{"compound": "beta-gallium oxide", "system": "defect pair of the Ga vacancy and an In-on-Ga substitution, charge -1, spin 1, on the Ga site with 4 O at a mean 1.84 Å and the Ga site with 6 O at a mean 2.00 Å, about Cs symmetry, nucleus: O with 4 Ga at 1.87 to 2.09 Å, 2.74 Å from the atom with the most spin, mean of 2 alike", "method": "r²SCAN on HSE06 geometries", "quadrupole coupling eQVzz/h of ¹⁷O [MHz]": -2.03, "net spin on the atom (in its Voronoi cell) [electrons]": 0.031}
{"compound": "monoclinic zirconia", "system": "defect pair of a Ti-on-Zr substitution and a Hf-on-Zr substitution, charge -2, spin 1, about C1 symmetry, nucleus: O with 2 Zr at 2.11 to 2.23 Å, 1 Hf at 2.15 Å and 1 Ti at 2.25 Å, 2.25 Å from the atom with the most spin", "method": "r²SCAN on HSE06 geometries", "quadrupole coupling eQVzz/h of ¹⁷O [MHz]": 0.36, "net spin on the atom (in its Voronoi cell) [electrons]": 0.037}
{"compound": "HZO", "space_group": "Pc", "system": "defect pair of a H interstitial defect and an Al-on-Zr substitution, polar orthorhombic phase, Hf and Zr in alternate (001) planes, charge +1, spin 1/2, about C1 symmetry, nucleus: O with 1 H at 0.98 Å, 1 Al at 1.93 Å, 1 Hf at 2.37 Å and 1 Zr at 2.61 Å, 2.76 Å from the atom with the most spin", "method": "r²SCAN on HSE06 geometries", "remark": "a lower, rearranged state exists", "quadrupole coupling eQVzz/h of ¹⁷O [MHz]": -5.06, "net spin on the atom (in its Voronoi cell) [electrons]": 0.021}
{"compound": "monoclinic hafnium oxide", "space_group": "P21/c", "system": "defect pair of a W-on-Hf substitution and a Sn-on-Hf substitution, charge +1, spin 1/2, about C1 symmetry, nucleus: O with 1 W at 1.93 Å and 2 Hf at 2.17 Å, 1.93 Å from the atom with the most spin", "method": "PBEsol on HSE06 geometries", "remark": "the sign means little, as η is near 1", "quadrupole coupling eQVzz/h of ¹⁷O [MHz]": 2.35}
{"compound": "ZrSiO4", "space_group": "I41/amd", "system": "F on O's site next to interstitial H, charge -1, spin 1/2, about C1 symmetry, nucleus: O with 1 Si at 1.61 Å and 2 Zr at 2.19 Å, 2.19 Å from the atom with the most spin, the higher in isotropic coupling's size of 2 such", "method": "PBEsol on HSE06 geometries", "remark": "the sign means little, as η is near 1", "quadrupole coupling eQVzz/h of ¹⁷O [MHz]": 2.52}
{"compound": "rutile GeO2", "space_group": "P42/mnm", "system": "As on Ge's site next to a vacancy of Ge, charge -2, spin 1/2, about C1 symmetry, nucleus: O with 2 Ge at 1.77 Å, 2.79 Å from the atom with the most spin", "method": "PBEsol on HSE06 geometries", "remark": "the sign means little, as η is near 1", "quadrupole coupling eQVzz/h of ¹⁷O [MHz]": -6.19}
{"compound": "alpha-Al2O3", "space_group": "R-3c", "system": "Ga on Al's site next to La on Al's site, charge +1, spin 1/2, about C1 symmetry, nucleus: O with 2 Al at 1.89 to 1.94 Å, 1 Ga at 1.94 Å, 1 O at 2.13 Å and 1 La at 2.22 Å, 2.13 Å from the atom with the most spin", "method": "r²SCAN on HSE06 geometries", "quadrupole coupling eQVzz/h of ¹⁷O [MHz]": -3.89, "net spin on the atom (in its Voronoi cell) [electrons]": 0.304}
{"compound": "HfSiO4", "space_group": "I41/amd", "system": "Si on Hf's site next to Si on Hf's site, charge +3, spin 3/2, about C1 symmetry, nucleus: O with 1 Si at 1.68 Å and 1 Hf at 2.18 Å, 2.82 Å from the atom with the most spin", "method": "r²SCAN on HSE06 geometries", "quadrupole coupling eQVzz/h of ¹⁷O [MHz]": -11.8, "net spin on the atom (in its Voronoi cell) [electrons]": 0.734}